Computed values

1. NaNbSe2 [P6_3/mmc]: r²SCAN calculated bandgap 0.70 eV
2. LiYZr2O6 [Pmn2_1]: r²SCAN crystallographic density Dx 4.97 g/cm³, energy above the lowest-energy combination of other phases 55 meV/atom, cohesive energy 6.92 eV per atom
3. Cs4CoNiP4 [C2/m]: r2SCAN+rVV10 E_form -0.54 eV per atom
4. RbTaOF4 [C2/m]: r2SCAN+rVV10 magnetic moment per atom 0.00 μB/atom